We ran r2SCAN+rVV10 on Ti(HPO₄)₂·H₂O (P2₁/c) and found that its number of electrons in occupied 2p states per O atom is 5.0 and its VBM-referenced center of mass of the occupied O 2p partial DOS is -2.83 eV.

When PtNi₄La₂Sb₃ (P4̄m2) is calculated with DFT-r2SCAN, the number of electrons in occupied 5d states per Pt atom is 9.1, the mean energy of the filled platinum 5d states measured from the Fermi level is -3.01 eV, the number of electrons in occupied 5s states per Sb atom is 1.5, the mean energy of the filled antimony 5s states measured from the Fermi level is -10.15 eV, the number of electrons in occupied 5p states per Sb atom is 3.6 and the mean energy of the filled antimony 5p states measured from the Fermi level is -3.68 eV.